Simulation summary

Crystal; Space group; System; Functional; Remark; Result
Sn2SeS; #26; -; LDA; doubtful: it includes the strain energy of another functional's geometry; ΔEf -0.47 eV atom⁻¹
Al4Se3S; P3m1; on the lattice of Ga4Se3S; LDA; -; electron effective mass 0.50 mₑ
SnSi3O8; #42; -; PBE; -; "unit-cell edge length a 5.453 Å; length of lattice vector b 13.04 Å; unit-cell parameter c 13.72 Å; ρ_calc 2.252 g/cc; average nearest-neighbor distance ⟨dNN⟩ 1.642 Å"
1T-TiSe2; -; under 6 GPa pressure; optB88-vdW; without LO-TO splitting; highest Γ-point phonon frequency 317 1/cm